First-principles data

[r2SCAN+rVV10] α-AlF₃(01-12), 5c site, ligand transfer F* + SOCl2 → Cl* + SOFCl, which hands Cl to a top Al atom (originally bonded to 5 F), A = 1.92 nm² per surface cell: r(Cl-Al) at the TS, bond formed = 2.20 Å, r(S-F) at the TS, bond formed = 2.19 Å, interatomic S-Cl distance in the activated complex (bond cleaved by the reaction) = 3.30 Å, interatomic F-Al distance in the activated complex (bond cleaved by the reaction) = 1.75 Å, lower bound on the barrier's imaginary frequency along the reaction coordinate at the transition state = 128 cm-1